First-principles data

Within r2SCAN meta-GGA, Zn6P3N (P42/nmc) is found to have a shear modulus G of 35 GPa and a modulus of elasticity of 92 GPa.
Within r2SCAN+rVV10, RbNdO2(0001) covered by Ca2Pt3O8(0001) is found to have an interfacial work of separation of 0.486 J/m^2, a shortest interatomic distance across the interface of 2.84 Å and an interface dipole potential step ΔV of 1.81 eV.